Relaxed structures from a DFT study of these cases:
- Hf(NO3)4 adsorbed on a full inhibitor layer of aniline (bound by aniline + OH* → C6H6N* + H2O; 4.2 per nm²) on amorphous HfO2 with 6.7 OH per nm²
- the reaction [C6H6N]* + Hf(NO3)4 → NO3* + [C6H6N]Hf(NO3)3 at a full inhibitor layer of aniline (bound by aniline + OH* → C6H6N* + H2O; 4.2 per nm²) on amorphous HfO2 with 6.7 OH per nm²
- the reaction O-H* + Hf(NO3)4 → O-Hf(NO3)3* + HNO3 at a full inhibitor layer of aniline (bound by aniline + OH* → C6H6N* + H2O; 4.2 per nm²) on amorphous HfO2 with 6.7 OH per nm²
- the reaction Hf(NO3)4 → Hf(NO3)3* + NO3* at a full inhibitor layer of aniline (bound by aniline + OH* → C6H6N* + H2O; 4.2 per nm²) on amorphous HfO2 with 6.7 OH per nm²
- Hf(NO3)4 adsorbed on a full inhibitor layer of aniline (bound by aniline + OH* → C6H6N* + H2O; 4.2 per nm²), less one molecule per cell, on amorphous HfO2 with 6.7 OH per nm²
- the reaction Hf(NO3)4 → Hf(NO3)3* + NO3* at a full inhibitor layer of aniline (bound by aniline + OH* → C6H6N* + H2O; 4.2 per nm²), less one molecule per cell, on amorphous HfO2 with 6.7 OH per nm²
- the reaction O-H* + Hf(NO3)4 → O-Hf(NO3)3* + HNO3 at a full inhibitor layer of aniline (bound by aniline + OH* → C6H6N* + H2O; 4.2 per nm²), less one molecule per cell, on amorphous HfO2 with 6.7 OH per nm²
- the reaction [C6H6N]* + Hf(NO3)4 → NO3* + [C6H6N]Hf(NO3)3 at a full inhibitor layer of aniline (bound by aniline + OH* → C6H6N* + H2O; 4.2 per nm²), less one molecule per cell, on amorphous HfO2 with 6.7 OH per nm²

They can include metastable forms and reference structures, such as a clean host or a free molecule. Learned potentials proposed many of the starting structures, and made any amorphous part.

A slab (C30H39Hf29N9O70), relaxed in r2SCAN+rVV10 with the first 49 atoms held:
177
Lattice="11.0452 0 0 -0.3012 10.8186 0 0 0 35" pbc="T T F"
H 3.936 6.808 6
O 4.147 7.473 6.655
H 0.503 1.544 7.021
H 2.618 3.776 7.005
O 1.034 0.885 7.479
O 1.971 3.436 7.627
H 6.892 8.544 7.691
O 1.544 9.102 7.869
O 9.528 8.735 8.066
Hf 3.057 7.979 8.209
H 4.377 10.627 8.22
O 2.018 6.307 8.3
O 4.565 9.685 8.311
O 6.901 8.257 8.61
Hf -0.088 9.996 8.559
O 10.165 4.413 8.75
Hf 2.333 1.742 8.914
O 4.261 1.958 8.916
Hf 1.026 4.792 8.981
H 6.879 6.044 8.958
O 9.872 0.572 9.287
O 6.962 5.309 9.578
O 7.571 2.533 9.751
Hf 8.725 8.243 9.782
O 1.72 0.124 9.932
Hf 5.617 9.168 10.042
O 1.548 3.061 10.13
Hf 8.717 4.309 10.109
O 3.958 7.954 10.117
Hf 5.618 2.347 10.356
O 9.403 6.454 10.389
O 10.53 9.066 10.431
O 5.564 0.263 10.567
Hf 8.797 1.012 10.78
O 7.66 9.826 10.836
O 0.983 5.385 10.872
O 5.046 4.194 10.951
O 6.887 7.56 10.973
O 9.74 2.813 11.216
Hf 6.206 5.764 11.69
O 1.466 8.172 11.661
Hf 0.733 10.249 11.7
Hf -0.152 6.857 11.828
Hf 0.517 3.438 11.92
O 7.726 4.499 11.956
O 4.279 2.079 12.061
O 6.846 1.814 12.203
Hf 3.387 7.977 12.179
O 5.192 9.052 12.168
O 9.966 0.188 12.259
O 1.004 1.495 12.35
O 4.174 6.124 12.352
Hf 5.166 0.298 12.649
O 10.278 5.037 12.582
O 2.789 10.181 12.559
Hf 4.045 3.95 12.812
O 9.394 8.111 12.794
Hf 7.372 8.69 12.761
O 2.073 4.037 13.158
O 6.74 6.89 13.476
O 6.702 10.459 13.519
Hf 7.475 3.153 13.573
O 5.8 4.337 13.62
O 0.434 9.915 13.725
O 0.374 6.875 13.901
Hf 10.768 1.068 13.982
O -0.057 3.149 14.191
O 8.845 1.752 14.301
O 2.998 8.094 14.264
O 4.456 0.046 14.556
Hf 10.231 5.147 14.561
Hf 10.136 8.617 14.748
O 3.863 2.815 14.809
O 8.282 4.704 14.816
Hf 2.229 10.089 14.771
O 6.487 1.902 14.947
O 7.923 8.745 14.887
H 5.696 4.969 14.993
O 1.575 1.227 15.075
Hf 1.868 3.331 15.096
Hf 7.895 0.157 15.189
O 3.221 5.233 15.217
Hf 7.475 6.669 15.388
Hf 1.872 6.832 15.376
O 9.613 10.54 15.37
O 9.492 6.825 15.588
O 0.767 5.029 15.771
O 0.942 8.63 15.845
Hf 4.853 1.493 15.927
O 5.799 5.403 15.919
H 7.518 3.564 16.6
O 6.513 0.17 16.732
N 3.12 10.679 16.838
Hf 4.123 4.895 16.961
O 2.551 3.495 17.142
H 3.877 10.031 17.07
H 0.859 0.549 17.236
N 6.901 7.414 17.262
N 2.899 6.757 17.387
H 3.581 7.519 17.425
H 9.412 8.299 17.442
H 6.291 10.431 17.529
N 5.13 2.956 17.665
C 7.557 3.354 17.657
H 6.113 6.955 17.7
H 9.662 3.734 17.787
H 2.237 2.926 17.863
C 2.84 0.331 18.041
H 0.793 5.236 18.02
C 1.499 0.727 18.091
C 7.371 8.402 18.109
C 8.705 8.832 18.068
C 6.388 3.022 18.342
C 8.765 3.451 18.335
H 4.457 2.631 18.363
C 2.014 6.939 18.5
C 0.928 6.08 18.684
O 4.773 5.517 18.9
C 9.17 9.811 18.933
H 10.219 10.071 18.902
C 6.53 9.003 19.069
H 4.66 0.171 19.185
C 3.624 0.501 19.193
C 0.991 1.344 19.231
H 10.994 1.644 19.242
H 5.505 8.648 19.166
H 3.015 8.695 19.237
C 2.174 8.019 19.367
C 6.461 2.773 19.715
C 8.832 3.211 19.703
C 0.001 6.335 19.688
H 10.189 5.68 19.8
C 7.005 9.975 19.941
C 8.327 10.399 19.869
N 5.373 5.751 20.013
O 6.531 6.082 20.031
H 9.767 3.308 20.242
C 3.101 1.096 20.334
H 5.557 2.531 20.265
C 1.786 1.547 20.355
C 7.673 2.863 20.384
C 1.245 8.264 20.37
C 0.149 7.425 20.533
H 9.004 0.331 20.552
H 6.34 10.383 20.694
O 4.657 5.634 21.045
H 1.382 9.118 21.021
H 3.719 1.202 21.217
H 1.387 2.025 21.239
H 10.463 7.616 21.309
H 7.705 2.685 21.45
H -0.01 4.656 21.814
O 5.232 8.201 22.027
H 2.212 5.596 22.071
O 3.491 9.513 22.115
O 8.896 5.298 22.18
N 4.006 8.455 22.332
C 0.672 4.183 22.505
N 7.787 5.61 22.494
C 1.939 4.721 22.647
O 6.824 4.759 22.61
O 7.432 6.815 22.735
O 3.411 7.469 22.893
H 10.315 2.67 23.128
Hf 5.291 6.261 23.133
C 0.272 3.068 23.235
C 2.849 4.156 23.553
N 4.102 4.718 23.761
C 1.183 2.475 24.103
C 2.454 3.008 24.258
H 4.624 4.144 24.421
H 0.902 1.597 24.673
O 5.352 7.69 24.795
H 3.152 2.549 24.952
O 6.331 5.806 25.061
N 6.057 6.946 25.587
O 6.404 7.285 26.672

A slab (C24H33Hf28N5O61), relaxed in r2SCAN+rVV10 with the first 49 atoms held:
151
Lattice="11.0452 0 0 -0.3012 10.8186 0 0 0 35" pbc="T T F"
H 3.936 6.808 6
O 4.147 7.473 6.655
H 0.503 1.544 7.021
H 2.618 3.776 7.005
O 1.034 0.885 7.479
O 1.971 3.436 7.627
H 6.892 8.544 7.691
O 1.544 9.102 7.869
O 9.528 8.735 8.066
Hf 3.057 7.979 8.209
H 4.377 10.627 8.22
O 2.018 6.307 8.3
O 4.565 9.685 8.311
O 6.901 8.257 8.61
Hf -0.088 9.996 8.559
O 10.165 4.413 8.75
Hf 2.333 1.742 8.914
O 4.261 1.958 8.916
Hf 1.026 4.792 8.981
H 6.879 6.044 8.958
O 9.872 0.572 9.287
O 6.962 5.309 9.578
O 7.571 2.533 9.751
Hf 8.725 8.243 9.782
O 1.72 0.124 9.932
Hf 5.617 9.168 10.042
O 1.548 3.061 10.13
Hf 8.717 4.309 10.109
O 3.958 7.954 10.117
Hf 5.618 2.347 10.356
O 9.403 6.454 10.389
O 10.53 9.066 10.431
O 5.564 0.263 10.567
Hf 8.797 1.012 10.78
O 7.66 9.826 10.836
O 0.983 5.385 10.872
O 5.046 4.194 10.951
O 6.887 7.56 10.973
O 9.74 2.813 11.216
Hf 6.206 5.764 11.69
O 1.466 8.172 11.661
Hf 0.733 10.249 11.7
Hf -0.152 6.857 11.828
Hf 0.517 3.438 11.92
O 7.726 4.499 11.956
O 4.279 2.079 12.061
O 6.846 1.814 12.203
Hf 3.387 7.977 12.179
O 5.192 9.052 12.168
O 9.965 0.189 12.268
O 4.177 6.132 12.348
O 1.003 1.497 12.351
Hf 5.177 0.302 12.649
O 10.282 5.048 12.599
O 2.788 10.178 12.564
Hf 4.026 3.95 12.784
O 9.409 8.112 12.766
Hf 7.386 8.696 12.76
O 2.061 4.051 13.152
O 5.802 4.347 13.537
O 6.784 6.886 13.507
O 6.689 10.46 13.517
Hf 7.492 3.165 13.572
O 0.438 9.926 13.732
O 0.366 6.897 13.929
Hf 10.777 1.075 13.995
O -0.07 3.159 14.197
O 8.843 1.738 14.299
O 2.986 8.094 14.284
O 4.449 0.056 14.564
Hf 10.185 5.167 14.582
Hf 10.131 8.618 14.73
O 3.868 2.884 14.794
O 8.268 4.672 14.835
H 5.688 4.958 14.79
O 7.992 8.809 14.83
Hf 2.231 10.084 14.77
O 6.46 1.94 14.897
O 1.586 1.255 15.073
Hf 1.85 3.364 15.094
Hf 7.901 0.16 15.178
O 3.186 5.27 15.213
Hf 1.846 6.838 15.417
O 9.633 10.56 15.415
Hf 7.38 6.721 15.461
O 9.431 6.856 15.596
O 5.763 5.378 15.738
O 0.731 5.041 15.792
Hf 4.838 1.53 15.887
O 0.949 8.645 15.875
H 5.194 8.038 16.614
O 6.519 0.321 16.721
H 7.591 3.225 16.745
N 6.203 8.025 16.706
N 3.075 10.733 16.849
Hf 4.204 4.894 16.893
H 0.708 0.179 17.124
O 2.571 3.482 17.124
H 3.852 10.127 17.128
H 8.746 8.375 17.445
N 2.887 6.622 17.515
H 6.217 10.585 17.518
O 7.606 5.877 17.609
N 5.096 2.924 17.687
H 3.55 7.385 17.662
H 2.268 2.909 17.838
C 7.55 3.012 17.806
C 6.631 8.584 17.881
C 2.667 0.29 18.015
C 1.274 0.439 18.008
H 9.671 3.115 18.049
H 0.825 4.979 18.065
C 8.011 8.758 18.144
H 4.357 2.641 18.332
C 6.312 2.857 18.431
O 5.523 5.743 18.369
C 8.719 2.963 18.55
N 6.812 5.807 18.584
C 1.92 6.756 18.569
C 0.882 5.832 18.725
H 4.679 8.882 18.747
C 5.745 9.038 18.882
C 0.607 0.891 19.141
H 10.574 0.987 19.108
H 4.432 0.451 19.238
C 3.353 0.577 19.207
H 2.741 8.607 19.301
C 8.457 9.353 19.311
C 1.958 7.866 19.415
H 9.525 9.447 19.468
O 7.203 5.808 19.721
C -0.102 6.039 19.686
C 6.278 2.644 19.812
H 10.122 5.336 19.763
C 8.681 2.75 19.924
C 6.203 9.633 20.053
C 2.678 1.016 20.34
C 1.298 1.191 20.31
H 5.319 2.553 20.313
C 7.561 9.806 20.277
C 0.984 8.057 20.385
C 7.452 2.59 20.549
H 9.597 2.731 20.502
C -0.058 7.147 20.522
H 5.482 9.954 20.797
H 1.038 8.935 21.018
H 3.235 1.226 21.247
H 0.771 1.539 21.19
H 7.917 10.276 21.184
H 10.208 7.305 21.257
H 7.401 2.44 21.622

A molecule (C6H6HfN4O9), relaxed in r2SCAN+rVV10:
26
C6H6HfN4O9
N 0.344 0.222 0.806
C 0.673 -1.122 0.598
C 0.186 -1.805 -0.522
C 0.513 -3.137 -0.72
C 1.323 -3.814 0.185
C 1.806 -3.14 1.3
C 1.486 -1.807 1.507
H 0.739 0.534 1.694
H -0.449 -1.292 -1.233
H 0.127 -3.651 -1.592
H 1.573 -4.854 0.024
H 2.437 -3.653 2.016
H 1.868 -1.285 2.379
Hf -0.622 1.752 -0.078
O -1.511 2.745 -1.86
N -0.925 1.952 -2.694
O -1.052 2.017 -3.871
O -0.18 1.068 -2.102
O -2.427 0.505 -0.388
N -3.094 1.101 0.535
O -4.208 0.833 0.842
O -2.4 2.046 1.111
O 1.113 3.065 -0.558
N 0.994 3.746 0.522
O 1.698 4.643 0.839
O -0.012 3.332 1.256

A slab (C24H34Hf29N8O71), relaxed in r2SCAN+rVV10 with the first 49 atoms held:
166
Lattice="11.0452 0 0 -0.3012 10.8186 0 0 0 32.5" pbc="T T F"
H 3.936 6.808 6
O 4.147 7.473 6.655
H 0.503 1.544 7.021
H 2.618 3.776 7.005
O 1.034 0.885 7.479
O 1.971 3.436 7.627
H 6.892 8.544 7.691
O 1.544 9.102 7.869
O 9.528 8.735 8.066
Hf 3.057 7.979 8.209
H 4.377 10.627 8.22
O 2.018 6.307 8.3
O 4.565 9.685 8.312
O 6.901 8.257 8.61
Hf -0.088 9.996 8.559
O 10.165 4.413 8.75
Hf 2.333 1.742 8.914
O 4.261 1.958 8.916
Hf 1.026 4.792 8.981
H 6.879 6.044 8.958
O 9.872 0.572 9.287
O 6.962 5.309 9.578
O 7.571 2.533 9.751
Hf 8.725 8.243 9.782
O 1.72 0.124 9.932
Hf 5.617 9.168 10.042
O 1.548 3.061 10.13
Hf 8.717 4.309 10.109
O 3.958 7.954 10.117
Hf 5.618 2.347 10.356
O 9.403 6.454 10.389
O 10.53 9.066 10.431
O 5.564 0.263 10.567
Hf 8.797 1.012 10.78
O 7.66 9.826 10.836
O 0.983 5.385 10.872
O 5.046 4.194 10.951
O 6.887 7.56 10.973
O 9.74 2.813 11.216
Hf 6.206 5.764 11.69
O 1.466 8.172 11.661
Hf 0.733 10.249 11.7
Hf -0.152 6.857 11.828
Hf 0.517 3.438 11.92
O 7.726 4.499 11.956
O 4.279 2.079 12.061
O 6.846 1.814 12.203
Hf 3.387 7.977 12.179
O 5.192 9.052 12.168
O 9.967 0.187 12.263
O 1.002 1.494 12.352
O 4.18 6.127 12.354
Hf 5.154 0.296 12.646
O 10.282 5.038 12.592
O 2.79 10.192 12.553
Hf 4.044 3.952 12.817
O 9.396 8.111 12.797
Hf 7.37 8.691 12.761
O 2.07 4.03 13.145
O 6.749 6.885 13.479
O 6.699 10.461 13.513
Hf 7.482 3.154 13.568
O 5.809 4.335 13.614
O 0.439 9.912 13.728
O 0.385 6.873 13.906
Hf 10.778 1.072 13.987
O -0.049 3.156 14.207
O 2.981 8.11 14.243
O 8.852 1.755 14.303
O 4.457 0.036 14.565
Hf 10.242 5.151 14.576
Hf 10.139 8.616 14.742
O 3.871 2.814 14.788
O 8.291 4.702 14.826
Hf 2.228 10.089 14.775
O 7.915 8.745 14.892
O 6.495 1.909 14.953
H 5.726 4.935 14.992
O 1.579 1.227 15.079
Hf 1.874 3.36 15.099
Hf 7.895 0.157 15.177
O 3.183 5.212 15.184
Hf 7.475 6.653 15.387
Hf 1.893 6.829 15.377
O 9.614 10.537 15.368
O 9.488 6.831 15.587
O 0.754 5.039 15.822
Hf 4.847 1.5 15.912
O 5.837 5.374 15.915
O 0.944 8.626 15.867
O 6.513 0.162 16.717
H 7.624 3.431 16.662
N 3.117 10.681 16.863
Hf 4.152 4.904 16.968
O 2.606 3.438 17.122
O 3.079 6.764 17.126
H 3.864 10.013 17.066
H 0.922 0.738 17.245
N 6.93 7.361 17.316
H 9.377 8.377 17.326
H 6.276 10.422 17.511
N 5.187 2.905 17.663
C 7.616 3.272 17.73
H 6.073 6.98 17.706
H 2.214 2.99 17.882
H 9.707 3.668 17.941
H 3.077 7.308 17.921
C 8.69 8.884 17.991
C 2.84 0.269 18.083
C 1.534 0.776 18.137
C 7.378 8.39 18.107
H 4.479 2.629 18.346
O 10.674 6.507 18.322
C 6.411 2.972 18.375
C 8.787 3.41 18.461
H 10.17 10.259 18.655
C 9.146 9.931 18.776
N 4.586 5.416 18.961
C 6.549 9.012 19.07
H 5.399 4.851 19.212
H 5.541 8.634 19.216
C 3.59 0.272 19.271
C 1.035 1.332 19.312
H 0.022 1.722 19.319
H 4.294 10.68 19.263
N 10.396 6.763 19.444
H 2.366 6.89 19.476
C 8.314 10.539 19.709
C 6.423 2.806 19.767
C 8.789 3.259 19.845
C 7.015 10.059 19.855
C 4.394 6.324 19.989
O 9.356 6.303 20.059
C 3.223 7.095 20.109
O 0.081 7.512 20.217
H 8.966 0.552 20.305
H 5.494 2.577 20.281
C 3.079 0.812 20.444
H 9.702 3.39 20.414
C 1.804 1.368 20.472
C 7.599 2.954 20.492
H 6.355 10.501 20.594
H 6.293 5.904 20.908
C 5.393 6.509 20.964
C 3.112 8.075 21.09
H 2.21 8.675 21.133
H 3.685 0.8 21.343
H 1.412 1.807 21.381
H 7.579 2.836 21.569
O 0.144 5.055 21.885
Hf 10.049 6.922 22.019
C 5.251 7.454 21.963
C 4.123 8.271 22.02
O 8.447 8.402 22.169
N 1.187 5.541 22.502
O 8.368 5.599 22.458
N 9.226 9.339 22.607
O 2.182 4.931 22.687
H 6.041 7.577 22.694
O 10.46 8.95 22.69
H 4.022 9.02 22.795
O 0.999 6.762 22.876
O 8.854 10.423 22.902
N 8.519 5.655 23.742
O 9.525 6.4 24.085
O 7.824 5.088 24.515

A slab (C24H34Hf29N8O71), relaxed in r2SCAN+rVV10 with the first 49 atoms held:
166
Lattice="11.0452 0 0 -0.3012 10.8186 0 0 0 32.5" pbc="T T F"
H 3.936 6.808 6
O 4.147 7.473 6.655
H 0.503 1.544 7.021
H 2.618 3.776 7.005
O 1.034 0.885 7.479
O 1.971 3.436 7.627
H 6.892 8.544 7.691
O 1.544 9.102 7.869
O 9.528 8.735 8.066
Hf 3.057 7.979 8.209
H 4.377 10.627 8.22
O 2.018 6.307 8.3
O 4.565 9.685 8.312
O 6.901 8.257 8.61
Hf -0.088 9.996 8.559
O 10.165 4.413 8.75
Hf 2.333 1.742 8.914
O 4.261 1.958 8.916
Hf 1.026 4.792 8.981
H 6.879 6.044 8.958
O 9.872 0.572 9.287
O 6.962 5.309 9.578
O 7.571 2.533 9.751
Hf 8.725 8.243 9.782
O 1.72 0.124 9.932
Hf 5.617 9.168 10.042
O 1.548 3.061 10.13
Hf 8.717 4.309 10.109
O 3.958 7.954 10.117
Hf 5.618 2.347 10.356
O 9.403 6.454 10.389
O 10.53 9.066 10.431
O 5.564 0.263 10.567
Hf 8.797 1.012 10.78
O 7.66 9.826 10.836
O 0.983 5.385 10.872
O 5.046 4.194 10.951
O 6.887 7.56 10.973
O 9.74 2.813 11.216
Hf 6.206 5.764 11.69
O 1.466 8.172 11.661
Hf 0.733 10.249 11.7
Hf -0.152 6.857 11.828
Hf 0.517 3.438 11.92
O 7.726 4.499 11.956
O 4.279 2.079 12.061
O 6.846 1.814 12.203
Hf 3.387 7.977 12.179
O 5.192 9.052 12.168
O 9.965 0.187 12.263
O 1 1.494 12.353
O 4.179 6.127 12.354
Hf 5.153 0.297 12.647
O 10.284 5.038 12.593
O 2.79 10.193 12.553
Hf 4.044 3.953 12.818
O 9.397 8.11 12.798
Hf 7.371 8.691 12.761
O 2.07 4.029 13.145
O 6.749 6.886 13.477
O 6.7 10.46 13.513
Hf 7.481 3.153 13.567
O 5.809 4.336 13.614
O 0.439 9.912 13.728
O 0.386 6.872 13.907
Hf 10.778 1.072 13.987
O -0.05 3.156 14.21
O 2.985 8.112 14.241
O 8.851 1.756 14.305
O 4.457 0.042 14.564
Hf 10.245 5.151 14.579
Hf 10.14 8.616 14.745
O 3.871 2.814 14.785
O 8.293 4.703 14.823
Hf 2.229 10.092 14.775
O 7.918 8.744 14.89
O 6.492 1.908 14.953
H 5.725 4.935 14.992
O 1.579 1.226 15.079
Hf 1.875 3.359 15.1
Hf 7.894 0.158 15.177
O 3.185 5.211 15.18
Hf 7.476 6.653 15.383
Hf 1.899 6.83 15.372
O 9.614 10.538 15.368
O 9.49 6.829 15.593
O 0.755 5.037 15.83
Hf 4.844 1.506 15.917
O 5.837 5.375 15.915
O 0.946 8.624 15.866
H 7.63 3.41 16.625
O 6.514 0.168 16.721
N 3.123 10.681 16.856
Hf 4.152 4.908 16.968
O 2.625 3.418 17.116
O 3.08 6.768 17.12
H 3.872 10.012 17.051
H 0.925 0.725 17.258
N 6.906 7.375 17.3
H 9.375 8.351 17.332
H 6.273 10.42 17.509
N 5.206 2.919 17.664
C 7.635 3.271 17.696
H 6.035 7.015 17.678
H 2.209 3.021 17.892
H 9.737 3.624 17.865
H 3.04 7.279 17.938
C 8.686 8.869 17.987
C 2.85 0.256 18.084
C 1.54 0.752 18.149
C 7.366 8.392 18.094
H 4.505 2.648 18.356
C 6.436 2.995 18.362
C 8.821 3.4 18.404
O 9.842 6.214 18.702
H 10.179 10.222 18.669
C 9.15 9.903 18.781
N 4.526 5.412 18.975
C 6.543 9.011 19.064
H 5.534 8.637 19.207
H 4.314 10.668 19.247
C 3.606 0.25 19.267
C 1.041 1.28 19.336
H 5.368 4.909 19.259
H 0.023 1.655 19.355
H 2.149 6.623 19.424
C 8.322 10.514 19.718
C 6.468 2.842 19.755
C 8.843 3.271 19.791
N 9.768 6.469 19.852
C 7.02 10.043 19.863
C 4.22 6.323 19.976
C 2.967 6.959 20.053
H 8.978 0.527 20.311
H 5.547 2.617 20.285
H 9.769 3.381 20.345
C 3.094 0.762 20.452
C 1.812 1.3 20.495
C 7.658 2.981 20.458
O 8.664 6.743 20.474
O 10.797 6.509 20.65
H 6.363 10.486 20.605
H 6.136 6.15 20.931
C 5.172 6.649 20.959
C 2.729 7.951 20.997
H 1.766 8.448 21.009
H 3.706 0.738 21.347
H 1.413 1.706 21.416
H 7.657 2.841 21.533
C 4.913 7.611 21.92
C 3.698 8.294 21.93
O 10.454 9.061 22.185
Hf 9.65 7.035 22.406
N 9.355 9.636 22.569
H 5.671 7.839 22.66
H 3.501 9.057 22.673
O 9.247 10.802 22.741
O 9.435 4.893 22.829
O 8.4 8.784 22.757
O 7.775 6.216 23.168
O 0.604 6.638 23.173
N 8.214 5.004 23.255
O 7.579 4.098 23.678
N 0.303 6.895 24.403
O 10.098 7.228 24.54
O 1.071 6.835 25.301

A slab (C24H34Hf29N8O71), relaxed in r2SCAN+rVV10 with the first 49 atoms held:
166
Lattice="11.0452 0 0 -0.3012 10.8186 0 0 0 32.5" pbc="T T F"
H 3.936 6.808 6
O 4.147 7.473 6.655
H 0.503 1.544 7.021
H 2.618 3.776 7.005
O 1.034 0.885 7.479
O 1.971 3.436 7.627
H 6.892 8.544 7.691
O 1.544 9.102 7.869
O 9.528 8.735 8.066
Hf 3.057 7.979 8.209
H 4.377 10.627 8.22
O 2.018 6.307 8.3
O 4.565 9.685 8.312
O 6.901 8.257 8.61
Hf -0.088 9.996 8.559
O 10.165 4.413 8.75
Hf 2.333 1.742 8.914
O 4.261 1.958 8.916
Hf 1.026 4.792 8.981
H 6.879 6.044 8.958
O 9.872 0.572 9.287
O 6.962 5.309 9.578
O 7.571 2.533 9.751
Hf 8.725 8.243 9.782
O 1.72 0.124 9.932
Hf 5.617 9.168 10.042
O 1.548 3.061 10.13
Hf 8.717 4.309 10.109
O 3.958 7.954 10.117
Hf 5.618 2.347 10.356
O 9.403 6.454 10.389
O 10.53 9.066 10.431
O 5.564 0.263 10.567
Hf 8.797 1.012 10.78
O 7.66 9.826 10.836
O 0.983 5.385 10.872
O 5.046 4.194 10.951
O 6.887 7.56 10.973
O 9.74 2.813 11.216
Hf 6.206 5.764 11.69
O 1.466 8.172 11.661
Hf 0.733 10.249 11.7
Hf -0.152 6.857 11.828
Hf 0.517 3.438 11.92
O 7.726 4.499 11.956
O 4.279 2.079 12.061
O 6.846 1.814 12.203
Hf 3.387 7.977 12.179
O 5.192 9.052 12.168
O 9.965 0.187 12.264
O 0.999 1.494 12.353
O 4.179 6.126 12.355
Hf 5.154 0.297 12.647
O 10.283 5.037 12.593
O 2.79 10.193 12.552
Hf 4.044 3.952 12.819
O 9.396 8.111 12.796
Hf 7.371 8.692 12.761
O 2.07 4.027 13.144
O 6.75 6.886 13.478
O 6.7 10.461 13.512
Hf 7.481 3.153 13.569
O 5.809 4.335 13.616
O 0.439 9.912 13.728
O 0.387 6.871 13.904
Hf 10.778 1.071 13.988
O -0.049 3.155 14.211
O 2.985 8.111 14.239
O 8.852 1.755 14.305
O 4.458 0.038 14.563
Hf 10.244 5.15 14.578
Hf 10.141 8.617 14.743
O 3.87 2.81 14.788
O 8.293 4.702 14.827
Hf 2.23 10.091 14.775
O 7.917 8.746 14.891
O 6.492 1.905 14.954
H 5.726 4.936 14.998
O 1.58 1.224 15.08
Hf 1.874 3.358 15.1
Hf 7.894 0.158 15.177
O 3.185 5.207 15.178
Hf 7.477 6.653 15.384
Hf 1.9 6.829 15.369
O 9.614 10.538 15.373
O 9.49 6.833 15.585
O 0.756 5.04 15.826
Hf 4.845 1.501 15.917
O 5.838 5.376 15.919
O 0.945 8.622 15.864
O 6.516 0.161 16.723
H 7.638 3.357 16.651
N 3.123 10.672 16.854
Hf 4.151 4.907 16.968
O 2.613 3.426 17.118
O 3.095 6.777 17.107
H 3.873 10.005 17.052
H 0.91 0.671 17.26
N 6.921 7.369 17.308
H 9.388 8.367 17.363
H 6.278 10.414 17.511
N 5.191 2.92 17.664
C 7.63 3.208 17.721
H 6.049 7.006 17.679
H 2.202 3.021 17.892
H 9.743 3.461 17.91
H 3.056 7.293 17.923
C 8.694 8.86 18.031
C 2.852 0.261 18.078
C 1.535 0.735 18.142
C 7.373 8.381 18.116
H 4.481 2.653 18.349
C 6.416 2.973 18.375
C 8.813 3.277 18.441
O 9.983 6.156 18.401
H 10.187 10.182 18.772
C 9.154 9.87 18.861
N 4.503 5.406 18.98
C 6.537 8.991 19.081
H 5.522 8.622 19.201
H 4.333 10.731 19.236
C 3.618 0.297 19.255
C 1.04 1.293 19.317
H 0.016 1.652 19.334
H 5.335 4.893 19.275
H 2.144 6.68 19.375
N 9.836 6.476 19.529
C 6.427 2.827 19.77
C 8.816 3.14 19.826
C 8.318 10.46 19.803
C 7.007 10.003 19.908
C 4.194 6.318 19.978
C 2.954 6.986 20.028
O 8.777 6.216 20.23
O 10.74 7.096 20.229
H 5.49 2.649 20.291
H 8.977 0.445 20.433
C 3.11 0.837 20.428
H 9.739 3.217 20.39
C 1.822 1.362 20.466
C 7.614 2.918 20.485
H 6.341 10.434 20.649
H 6.076 6.085 20.988
C 5.129 6.616 20.986
C 2.722 7.988 20.965
H 1.773 8.513 20.952
H 3.729 0.848 21.319
H 1.43 1.799 21.376
H 7.594 2.812 21.564
C 4.868 7.581 21.943
C 3.676 8.301 21.924
O 10.696 4.868 22.102
Hf 9.671 6.804 22.112
O 8.131 8.342 22.393
N 0.765 5.351 22.579
O 10.209 8.843 22.626
O 7.971 5.575 22.718
H 5.613 7.791 22.701
H 3.482 9.07 22.661
N 8.983 9.268 22.692
O 1.74 4.702 22.75
O 0.673 6.61 22.837
O 8.684 10.372 22.992
N 8.215 5.675 23.986
O 9.281 6.374 24.226
O 7.545 5.181 24.828
